Calculated properties

Calculations on an O atom (bonded to 4 Ga at 1.96 to 2.15 Å) in a-GaZnO (Ga:Zn = 5:1) (non-defective cell, melt-quench realization 3) with LAK on r2SCAN geometries (remark: such values missed their lab check; a learned potential made the glass) yield a C_Q(¹⁷O) of 1.83 MHz. Calculations on an O atom (bonded to 1 In and 2 Ga at 1.85 to 2.09 Å) in amorphous In-Ga-Zn oxide (In:Ga:Zn = 1:4:1) (defect-free, quenched sample 8) with LAK on r2SCAN geometries (remark: such values missed their lab check; a learned potential made the glass) yield a C_Q(¹⁷O) of 5.16 MHz. Calculations on an O atom (bonded to 1 In, 1 Ga and 2 Zn; 2.72 Å from the defect) at an O vacancy (charge 0; the missing O was bonded to 1 In, 1 Ga and 2 Zn; nearest metals Ga at 1.4 Å, Zn at 1.6 Å, Zn at 1.7 Å, In at 2.7 Å and Zn at 3.3 Å) in amorphous multicomponent oxide with In, Ga and Zn cations in a mole ratio of 5:1:6 with r²SCAN (remark: such values missed their lab check; a learned potential made the glass; the sign means little, as η is near 1) yield a C_Q(¹⁷O) of -2.43 MHz and an electric-field-gradient (EFG) asymmetry η of 0.92. With LAK on r2SCAN geometries, we obtain for an O atom (bonded to 1 In and 3 Zn; 3.00 Å from the defect) at an O vacancy (charge +2; the missing O was bonded to 4 Zn; nearest metals Zn at 1.9 Å, Zn at 2.2 Å, Zn at 2.5 Å, Zn at 2.5 Å and Zn at 3.3 Å) in a-InZnO (In:Zn = 1:5) (remark: such values missed their lab check; a learned potential made the glass) a C_Q(¹⁷O) of -3.42 MHz. With LAK on r2SCAN geometries, we obtain for an O atom (bonded to 2 In and 2 Zn at 1.98 to 2.23 Å) in a-InZnO (In:Zn = 1:3) (non-defective cell, melt-quench realization 7) (remark: such values missed their lab check; a learned potential made the glass) a C_Q(¹⁷O) of 2.04 MHz. With r2SCAN with semicore states, we obtain for an O atom (bonded to 1 In and 3 Ga at 1.91 to 2.16 Å) in amorphous In-Ga-Zn oxide (In:Ga:Zn = 4:1:1) (defect-free, quenched sample 7) (remark: such values missed their lab check; a learned potential made the glass) a C_Q(¹⁷O) of -3.05 MHz. Calculations on an O atom (bonded to 3 Ga; 3.95 Å from the defect) at interstitial H (charge +1; as a hydroxyl; nearest metals Ga at 2.4 Å, In at 2.6 Å, In at 2.7 Å, In at 3.0 Å and Ga at 3.1 Å) in amorphous In-Ga oxide (In:Ga = 1:2) with r²SCAN (remark: such values missed their lab check; a learned potential made the glass) yield a C_Q(¹⁷O) of 5.02 MHz and an electric-field-gradient (EFG) asymmetry η of 0.14. Calculations on an O atom (bonded to 2 In and 2 Zn at 1.94 to 2.59 Å) in amorphous multicomponent oxide with In, Ga and Zn cations in a mole ratio of 2:1:3 (non-defective cell, melt-quench realization 5) with r2SCAN with semicore states (remark: such values missed their lab check; a learned potential made the glass) yield a C_Q(¹⁷O) of -1.79 MHz. With r²SCAN, we obtain for an O atom (bonded to 1 Ga and 3 Zn; 3.10 Å from the defect) at interstitial H (charge -1; as H on metal; nearest metals Zn at 1.7 Å, Zn at 1.7 Å, Ga at 2.9 Å, Zn at 3.2 Å and Zn at 3.2 Å) in a-GaZnO (Ga:Zn = 1:5) (remark: such values missed their lab check; a learned potential made the glass; usually not the lowest form at this charge) a C_Q(¹⁷O) of 0.98 MHz and an electric-field-gradient (EFG) asymmetry η of 0.71. With LAK on r2SCAN geometries, we obtain for an O atom (bonded to 2 In and 2 Ga; 2.77 Å from the defect) at an O vacancy holding one H (charge +1; as H on metal; the missing O was bonded to 3 In; nearest metals In at 2.2 Å, In at 2.5 Å, In at 2.6 Å, In at 2.8 Å and Ga at 3.0 Å) in a-InGaO (In:Ga = 3:1) (remark: such values missed their lab check; a learned potential made the glass) a C_Q(¹⁷O) of 3.21 MHz. Calculations on an O atom (bonded to 1 Ga and 2 Zn; 3.82 Å from the defect) at an O vacancy (charge +2; the missing O was bonded to 1 Ga and 3 Zn; nearest metals Ga at 2.1 Å, Zn at 2.4 Å, Zn at 2.4 Å, Zn at 2.6 Å and Zn at 3.3 Å) in a-GaZnO (Ga:Zn = 1:2) with HSE06 on r2SCAN geometries (remark: such values missed their lab check; a learned potential made the glass; includes a lasting rearrangement of the glass; the sign means little, as η is near 1) yield a C_Q(¹⁷O) of -4.34 MHz. Calculations on an O atom (bonded to 2 In and 1 Ga; 2.73 Å from the defect) at an O vacancy holding two H (charge 0; as two H on metals; the missing O was bonded to 2 In and 2 Ga; nearest metals Ga at 1.6 Å, Ga at 1.9 Å, In at 2.9 Å, In at 3.4 Å and In at 3.5 Å) in amorphous In-Ga-Zn oxide (In:Ga:Zn = 3:2:1) with LAK on r2SCAN geometries (remark: such values missed their lab check; a learned potential made the glass; includes a lasting rearrangement of the glass) yield a C_Q(¹⁷O) of 5.80 MHz. With HSE06 on r2SCAN geometries, we obtain for an O atom (bonded to 4 In; 3.68 Å from the defect) at interstitial H (charge +1; as a hydroxyl; nearest metals Zn at 2.4 Å, Zn at 2.5 Å, Zn at 2.5 Å, In at 2.8 Å and Zn at 2.9 Å) in amorphous In-Zn oxide (In:Zn = 2:1) (remark: such values missed their lab check; a learned potential made the glass) a C_Q(¹⁷O) of 2.81 MHz. With r²SCAN, we obtain for an O atom (bonded to 1 In and 2 Ga; 2.95 Å from the defect) at an O vacancy with one H 2.9 Å away (charge -1; as H on metal; the missing O was bonded to 2 Ga and 1 Zn; the metals nearest to the vacant site are In at 2.1 Å, In at 2.1 Å, Zn at 2.2 Å, Zn at 3.3 Å and Ga at 3.4 Å) in amorphous multicomponent oxide with In, Ga and Zn cations in a mole ratio of 2:1:2 (remark: such values missed their lab check; a learned potential made the glass; it may ionize in a larger cell; metals trap two of the electrons, and in HSE06 such forms are almost never as stable as charge +1; includes a lasting rearrangement of the glass) a C_Q(¹⁷O) of 4.80 MHz and an electric-field-gradient (EFG) asymmetry η of 0.28. Calculations on an O atom (bonded to 2 In and 1 Ga; 2.89 Å from the defect) at an O vacancy with one H 2.1 Å away (charge -1; as H on metal; the missing O was bonded to 3 Ga; the metals nearest to the vacant site are Ga at 1.7 Å, In at 1.7 Å, Ga at 2.7 Å, Ga at 3.3 Å and Ga at 3.4 Å) in a-InGaO (In:Ga = 1:1) with HSE06 on r2SCAN geometries (remark: such values missed their lab check; a learned potential made the glass; metals trap two of the electrons, and in HSE06 such forms are almost never as stable as charge +1; includes a lasting rearrangement of the glass) yield a C_Q(¹⁷O) of 5.79 MHz. With LAK on r2SCAN geometries, we obtain for an O atom (bonded to 1 In and 2 Ga; 2.62 Å from the defect) at interstitial H (charge -1; as H on metal; nearest metals Ga at 1.6 Å, Zn at 1.8 Å, Ga at 3.1 Å, In at 3.2 Å and Ga at 3.3 Å) in amorphous multicomponent oxide with In, Ga and Zn cations in a mole ratio of 1:3:2 (remark: such values missed their lab check; a learned potential made the glass; usually not the lowest form at this charge) a C_Q(¹⁷O) of 4.63 MHz. Calculations on an O atom (bonded to 3 In and 1 Ga; 2.94 Å from the defect) at interstitial H (charge +1; as a hydroxyl; nearest metals Ga at 2.5 Å, In at 2.6 Å, In at 2.8 Å, In at 2.8 Å and In at 3.1 Å) in amorphous multicomponent oxide with In, Ga and Zn cations in a mole ratio of 2:3:1 with LAK on r2SCAN geometries (remark: such values missed their lab check; a learned potential made the glass; the sign means little, as η is near 1) yield a C_Q(¹⁷O) of -2.40 MHz. With LAK on r2SCAN geometries, we obtain for an O atom (bonded to 3 In; 2.67 Å from the defect) at interstitial H (charge -1; as H on metal; nearest metals In at 1.7 Å, In at 1.8 Å, In at 2.7 Å, Zn at 3.4 Å and Zn at 3.6 Å) in a-InZnO (In:Zn = 5:1) (remark: such values missed their lab check; a learned potential made the glass; usually not the lowest form at this charge) a C_Q(¹⁷O) of 4.95 MHz. With LAK on r2SCAN geometries, we obtain for an O atom (bonded to 3 Ga at 1.86 to 1.90 Å) in Ga₂O₃ in the amorphous state (non-defective cell, melt-quench realization 6) (remark: such values missed their lab check; a learned potential made the glass) a C_Q(¹⁷O) of 5.92 MHz. With r²SCAN, we obtain for an O atom (bonded to 1 In, 1 Ga and 1 Zn; to 1 In and 2 Ga without the defect; 3.70 Å from the defect) at interstitial H (charge -1; as a hydroxyl; nearest metals Zn at 2.3 Å, Ga at 2.6 Å, In at 2.7 Å, In at 2.7 Å and In at 2.8 Å) in amorphous multicomponent oxide with In, Ga and Zn cations in a mole ratio of 1:2:1 (remark: such values missed their lab check; a learned potential made the glass; metals trap two of the electrons, and in HSE06 such forms are almost never as stable as charge +1; includes a lasting rearrangement of the glass) a C_Q(¹⁷O) of 5.57 MHz and an electric-field-gradient (EFG) asymmetry η of 0.35. With LAK on r2SCAN geometries, we obtain for an O atom (bonded to 2 In and 2 Zn; 3.98 Å from the defect) at interstitial H (charge +1; as a hydroxyl; nearest metals Ga at 2.4 Å, Zn at 2.5 Å, Ga at 2.7 Å, Zn at 2.8 Å and In at 2.9 Å) in amorphous In-Ga-Zn oxide (In:Ga:Zn = 1:1:2) (remark: such values missed their lab check; a learned potential made the glass) a C_Q(¹⁷O) of 1.93 MHz. With r²SCAN, we obtain for an O atom (bonded to 2 Ga; to 1 In and 2 Ga without the defect; 1.42 Å from the defect) at an O vacancy (charge +2; the missing O was bonded to 3 Ga; nearest metals Ga at 1.9 Å, Ga at 2.2 Å, Ga at 2.8 Å, Ga at 3.0 Å and Ga at 3.3 Å) in a-InGaO (In:Ga = 1:5) (remark: such values missed their lab check; a learned potential made the glass; includes a lasting rearrangement of the glass) a C_Q(¹⁷O) of 4.31 MHz and an electric-field-gradient (EFG) asymmetry η of 0.82. Calculations on an O atom (bonded to 1 In and 2 Ga; 2.71 Å from the defect) at an O vacancy holding one H (charge +1; as H on metal; the missing O was bonded to 1 In and 2 Ga; nearest metals In at 1.6 Å, Ga at 1.9 Å, Ga at 3.2 Å, In at 3.2 Å and Ga at 3.3 Å) in a-InGaO (In:Ga = 2:1) with HSE06 on r2SCAN geometries (remark: such values missed their lab check; a learned potential made the glass; includes a lasting rearrangement of the glass) yield a C_Q(¹⁷O) of 5.47 MHz. Calculations on an O atom (neighbours Ga at 1.81 Å (which has 4 O), Zn at 1.89 Å (4 O), Ga at 1.90 Å (3 O); 2.96 Å from the defect) at an O vacancy (charge 0; the missing O was bonded to 1 Ga and 2 Zn; nearest metals Ga at 1.5 Å, Zn at 1.8 Å, Zn at 2.1 Å, Ga at 2.8 Å and Ga at 3.3 Å) in amorphous Ga-Zn oxide (Ga:Zn = 1:1) with r²SCAN (remark: such values missed their lab check; a learned potential made the glass) yield a C_Q(¹⁷O) of 5.33 MHz and an electric-field-gradient (EFG) asymmetry η of 0.52.